{"formula": "IrO2", "sg": "P4_2/mnm", "case": "Ag diffusion via vacancies, substituting for Ir, as a complex with a vacant Ir site", "xc": "DFT-r2SCAN", "remark": "a structure wasn't relaxed in its final electronic state", "QB(Ag, TS) from Bader charge analysis [e]": 0.99, "μ(Ag) at the transition state [Bohr magnetons]": 0.06, "defect relaxation volume in the saddle-point configuration [Å3]": 6.6, "shortest Ag–O separation in the transition-state geometry [Å]": 2.06, "shortest Ag–Ir separation in the transition-state geometry [Å]": 2.63}
{"formula": "zinc blende ZnS", "sg": "F-43m", "case": "Ag_Zn–Al_Zn complex, charge 0, atom: Ag with 4 S at 2.48 to 2.51 Å, part of the defect", "xc": "DFT-r2SCAN", "ground-state Bader charge of Ag [e]": 0.38}
{"formula": "silver in place of an titanium atom in amorphous TiB2", "case": "arithmetic mean over sites", "xc": "DFT-r2SCAN", "remark": "a learned potential made the glass", "q_Bader(Ag) [e]": -0.06, "Bader region volume of the Ag atom [Å3]": 15.5, "on-site magnetic moment of Ag [Bohr magnetons]": 0, "shortest interatomic distance from Ag [Å]": 2.27}